Simulation summary

the study of a defect in DD-RSH-CAM (with r2SCAN's lattice and size correction) gives a vanadium antisite on the La site in tetragonal lanthanum vanadate a donor level below the CBM (DD-RSH-CAM) of 4.31 eV.
r²SCAN predicts that a dilute Sn solute in B20 nickel monosilicide has a dilute heat of solution of Sn of 1.57 eV, an enthalpy of dissolution per Sn atom at saturation of 1.57 eV and a ΔV_rel(Sn) of 10.3 Å^3.
r²SCAN gives Er₄P₃Te (P6₃/mmc, No. 194) a ΔHf of -1.85 eV per atom.
r²SCAN predicts that the (101) surface of NaPt2Zn4 (P42/mnm) has a surface energy σ of 0.94 J/m².
r2SCAN+rVV10 gives CuScS2 (P3m1) a crystal density of 4.01 g/cc, a signed distance to the hull of all other phases (positive above) of -31 meV per atom and a cohesive energy of 5.12 eV per atom.
r2SCAN+rVV10 predicts that Li2Ni3Sb2 (R3m) has a ΔHf of -0.35 eV per atom.
r2SCAN+D4 gives Sb3SeS3 (P-1) a compression modulus of 14 GPa.
r²SCAN gives TlGaTe₂ (thallium gallium telluride) (I4/mcm, No. 140) a crystal density of 6.92 g/cc, a signed distance to the hull of all other phases (positive above) of -68 meV per atom and a cohesive energy of 2.82 eV per atom.